Calculated properties

formula & symmetry & functional & remark & result \\
\hline
CoIn₂SnBi & P3m1 & PET-OMat-S (machine-learned potential) & - & isotropic shear modulus μ (Hill approximation) 10.75 GPa; VRH-averaged elastic modulus E 29.82 GPa; C11 56.06 GPa; C12 34.86 GPa; C13 40.50 GPa; C33 50.00 GPa \\
AgCdAlSe₃ & Cm & DFT-PBEsol & - & isotropic shear modulus μ (Hill approximation) 16.39 GPa; VRH-averaged elastic modulus E 44.88 GPa; Poisson's ratio (Voigt–Reuss–Hill average) 0.369; polycrystalline longitudinal sound velocity 3.870 km s⁻¹; speed of sound (shear waves, polycrystal) 1.764 km s⁻¹ \\
BaCuP & P6̄m2 & PET-OMAD-S (machine-learned potential) & - & isotropic shear modulus μ (Hill approximation) 33.70 GPa; VRH-averaged elastic modulus E 85.02 GPa; C11 114.8 GPa; C12 36.24 GPa; C13 33.77 GPa; C33 99.05 GPa \\
Ta10PdPt & C2/m & EAM (force field) & - & isotropic shear modulus μ (Hill approximation) 61.11 GPa; VRH-averaged elastic modulus E 165.2 GPa; highest Γ-point phonon frequency of the simulation cell 175.3 cm⁻¹; Poisson's ratio (Voigt–Reuss–Hill average) 0.351; polycrystalline longitudinal sound velocity 4.043 km s⁻¹; speed of sound (shear waves, polycrystal) 1.934 km s⁻¹ \\
V₆Cr₃Mo & Amm2 & PET-OMat-S (machine-learned potential) & - & isotropic shear modulus μ (Hill approximation) 32.62 GPa; VRH-averaged elastic modulus E 92.80 GPa; highest Γ-point phonon frequency of the simulation cell 296.8 cm⁻¹; ΔH_mix relative to V₃Cr₂ (I4/mmm) and V₃Mo₂ (I4/mmm) 15.18 meV atom⁻¹; Poisson's ratio (Voigt–Reuss–Hill average) 0.423; polycrystalline longitudinal sound velocity 5.851 km s⁻¹ \\
HfCu & Pmma & PET-OMAD-S (machine-learned potential) & doubtful & isotropic shear modulus μ (Hill approximation) 31.87 GPa; VRH-averaged elastic modulus E 88.18 GPa; Poisson's ratio (Voigt–Reuss–Hill average) 0.384; polycrystalline longitudinal sound velocity 3.706 km s⁻¹; speed of sound (shear waves, polycrystal) 1.610 km s⁻¹; Debye temperature from elastic constants 213.3 K \\
In₂GaPAs₂ & I4̄m2 & DFT-PBEsol & - & isotropic shear modulus μ (Hill approximation) 32.44 GPa; VRH-averaged elastic modulus E 83.01 GPa; C11 111.6 GPa; C12 27.64 GPa; C13 48.23 GPa; C33 92.71 GPa \\
Sc₂SnTe₄ & Cmmm & PET-OMat-S (machine-learned potential) & - & isotropic shear modulus μ (Hill approximation) 24.95 GPa; VRH-averaged elastic modulus E 62.70 GPa; Poisson's ratio (Voigt–Reuss–Hill average) 0.257; polycrystalline longitudinal sound velocity 3.662 km s⁻¹; speed of sound (shear waves, polycrystal) 2.095 km s⁻¹; Debye temperature from elastic constants 223.0 K \\
CaMg3SnN4 & Cm & DFT-PBEsol & - & isotropic shear modulus μ (Hill approximation) 50.06 GPa; VRH-averaged elastic modulus E 129.4 GPa; Poisson's ratio (Voigt–Reuss–Hill average) 0.292; polycrystalline longitudinal sound velocity 6.642 km s⁻¹; speed of sound (shear waves, polycrystal) 3.600 km s⁻¹ \\
GaIn3As3Sb & Cm & PET-OMat-S (machine-learned potential) & - & isotropic shear modulus μ (Hill approximation) 25.93 GPa; VRH-averaged elastic modulus E 65.72 GPa; Poisson's ratio (Voigt–Reuss–Hill average) 0.267; hardness (Vickers, empirical estimate) 3.916 GPa; polycrystalline longitudinal sound velocity 3.918 km s⁻¹; speed of sound (shear waves, polycrystal) 2.209 km s⁻¹ \\
Ag₂HgSnTe₄ & I4̄2m & DFT-PBEsol & - & isotropic shear modulus μ (Hill approximation) 13.19 GPa; VRH-averaged elastic modulus E 36.05 GPa; C11 55.93 GPa; C12 39.47 GPa; C13 39.96 GPa; C33 54.30 GPa \\
Cs₂AgCl₇ & I4/mmm & DFT-PBEsol & - & isotropic shear modulus μ (Hill approximation) 6.27 GPa; VRH-averaged elastic modulus E 16.49 GPa; C11 23.66 GPa; C12 18.87 GPa; C13 2.92 GPa \\